Simulation summary

r2SCAN gives samarium orthovanadate [I4_1/amd] (remark: 4f moments left out) a net spin moment of 0.00 μ_B/atom.
r2SCAN0 predicts that lanarkite (dilead oxide sulfate) has a net spin moment of 0.00 μ_B/atom.
r2SCAN predicts that barium iridium oxide (Ba6IrO2) [C2/m] (remark: the magnetic order is undecided) has a net spin moment of 0.06 μ_B/atom.
r2SCAN gives Ag2RuF6 [C2/m] (remark: the magnetic order is undecided) a net spin moment of 0.00 μ_B/atom.
r2SCAN predicts that FeSi-type PdAl has a net spin moment of 0.00 μ_B/atom.
r2SCAN+rVV10 gives beta-MoB2 [R-3m] a net spin moment of 0.00 μ_B/atom.
r2SCAN predicts that lithium hafnium hydride (LiHf3H8) [Pm-3m] has a net spin moment of 0.00 μ_B/atom.
HSE06 gives cesium cadmium phosphide (CsCdP) [P4/nmm] a net spin moment of 0.00 μ_B/atom.
r2SCAN predicts that zirconium iridium antimonide (Zr6IrSb2) [P-62m] has a net spin moment of 0.00 μ_B/atom.
r2SCAN predicts that MgSnAsP [Cc] has a net spin moment of 0.00 μ_B/atom.
r2SCAN predicts that Ca2Ir3Al9 intermetallic [Cmcm] has a net spin moment of 0.00 μ_B/atom.
HSE06 gives CuHgSe2 [I-42d] a net spin moment of 0.10 μ_B/atom.
r2SCAN gives silver chromium telluride (AgCr2Te4) [Fd-3m] a net spin moment of 0.80 μ_B/atom.
r2SCAN+rVV10 gives La3Cu2Sn2 intermetallic [Immm] a net spin moment of 0.12 μ_B/atom.
r2SCAN+rVV10 gives MgHg4Se5 [I-4m2] a net spin moment of 0.00 μ_B/atom.
r2SCAN+rVV10 gives CrPTe3 [C2/m] (remark: the magnetic order is undecided) a net spin moment of 0.00 μ_B/atom.